Simulation summary

When AlTlH4 (I4/mcm) ((001)-plane biaxial strain: +4.5%) is calculated with PW91, the energy difference ΔE with respect to the unstrained lattice is 7.410 meV atom⁻¹ and the average in-plane normal stress (+ tensile, − compressive) is 2.318 GPa. When TlGaSeTe (P-6m2) (-1.5% uniaxial strain along [1-100]) is calculated with PBE+D3(BJ), the unit-cell parameter a is 4.054 Å, the c-axis lattice parameter is 16.55 Å, the mass density is 6.717 g/cc, the mean distance to the closest neighbouring atom is 2.682 Å, the minimum first-shell coordination distance d_min of Se is 2.556 Å and the longest Se bond length in the first coordination shell is 2.574 Å.